DFT results

## trigonal NbWSe2Te2 (space group #156)
r2SCAN results
remark: doubtful: the average over energy may be far from the value at the Fermi level itself, and can even change the other way
density of states within about 0.4 eV of the Fermi energy: 0.443 states/eV per atom